hydroxylated monoclinic ZrO2(-111), with 4.5 bridging OH per nm², surface Zr atom (bonded to 6 O, and to S of the adsorbate; 1.6 Å below the adsorbate-free surface's top heavy atom) beside intact adsorbed EtSH, coverage 0.75 per nm² by PBEsol ΔSCF on r²SCAN+rVV10 geometries (remark: its lab check passed, but had no case like this; at best metastable, as a reacted form is lower; less sure for a transition metal in a compound) => ΔBE(Zr 3d5/2) vs. the substrate peak -0.25 eV